| crystal | case | functional | remark | lower limit of the stable charge states [e] |
|---|---|---|---|---|
| A-type La2O3 | interstitial palladium | r2SCAN with HSE06 band edges | a further charge may be stable; a lower state may be missing | -2 |